Ru [Fm-3m], in tension along [221], other stresses relaxed; DFT (r2SCAN) (remark: past the first instability in r2SCAN); smallest Christoffel matrix eigenvalue ρv² over all directions at 5% tensile strain 107.4 GPa; smallest Christoffel matrix eigenvalue ρv² over all directions at 7.5% tensile strain 101.4 GPa; smallest Christoffel matrix eigenvalue ρv² over all directions at 12.5% tensile strain 41.0 GPa
gaseous TaO2, name: tantalum dioxide; ωB97M-V//ωB97X-D3(BJ) (remark: lacks much of the ion's spin-orbit lowering); AEA 2.30 eV
In-O scission by HO2⁻(aq) (no O-O scission in the anion, In2O3 modeled as the cluster In(OH)2(H2O)-OIn(OH)2(H2O)), extra explicit waters: 3, etchant: 1 M, path: new group binds to the metal first; ωB97M-V/C-PCM//B3LYP-D4 (remark: this method missed its lab check; the metal has fewer neighbors than in many solids, so may react far more easily than its film; the metal may hold too few waters; ωB97M-V's barriers on metals are below measured ones; forms with a further bridge, which can be much lower, were left out); decadic logarithm of the Eyring–Polanyi rate per bond in s⁻¹ at 25 °C with etchant at 1 mol dm⁻³ 5.3
amorphous SiO2 with a surface OH density of 4.1 nm⁻², reaction O-H* + (O)2Ta(NMe2)3* → (O)3Ta(NMe2)2* + HNMe2 (later ligand exchange; following O-H* + Ta(NMe2)5 → O-Ta(NMe2)4* + HNMe2 and then O-H* + O-Ta(NMe2)4* → (O)2Ta(NMe2)3* + HNMe2; the grafted Ta is bonded to two O of the surface), 1.45 nm² supercell; rev-vdW-DF2//r2SCAN+rVV10 (remark: r2SCAN+rVV10 missed its lab check on barriers; a higher saddle may lie on the way; one patch of a glass that a learned potential made); barrier height ΔE‡ 0.59 eV; E_a,rev (from adsorbed products) 0.79 eV; largest energy rise from any state to any later state along the reaction coordinate, including product desorption 0.73 eV
gas-phase reaction Rh(acnac)3 + NH3 → Rh(NH2)(acnac)2 + Hacnac, acnac: 4-methylamino-3-penten-2-onato; transition-state theory on PBE0-D3(BJ) (remark: not checked against measurements; the saddle lies below the separated products; the barrier from the reactants' complex may be much higher); log10 of the rate per molecule in s⁻¹ at a co-reactant partial pressure of 100 Pa and 300 °C -2.3
rutile SnO2, Hg replacing Sn, charge 0, spin 1, about D2h symmetry, nucleus: Sn with 6 O at 2.05 to 2.07 Å, 3.75 Å from the atom with the most spin, mean of 4 alike; PBEsol on HSE06 geometries (remark: the isotropic part lacks core polarization); isotropic ¹¹⁹Sn hyperfine coupling constant A_iso 27.0 MHz; anisotropic ¹¹⁹Sn hyperfine coupling constant b (A∥ = a + 2b) -1.81 MHz
hydrogen interstitial (H_i) in a-In-Ga-Mg-O with In:Ga:Mg = 1:1:1, 154-atom supercell, sample 6; r2SCAN + transition-state theory (remark: a learned potential made the glass; the activation energy is too high, to judge by measurements on In-Ga-Zn oxides); Arrhenius E_a of defect diffusivity D, charge +1, 100–400 °C 1.26 eV; log10 of the pre-exponential factor of the diffusion coefficient in cm²/s, q = +1, from 100 to 400 °C -1.2
amorphous SiO_x network with stoichiometry x = 1.75 (represented by Si40O70), one N2 molecule, at one cell's bottleneck, in a ring of 8 Si and 8 O atoms, centred 2.34 Å from the nearest atom of the undisturbed glass, closest contact N to O 2.64 Å; r2SCAN+rVV10 (remark: the glass is a bond-switching model); hop length 6.3 angstrom; max. net displacement of a matrix atom in the diffusion jump 0.1 angstrom; activation energy for that single hop out of the shallower well (coarser computational settings) 0.47 eV; migration energy E_m for that individual jump from its deeper side, computed with coarser settings 0.61 eV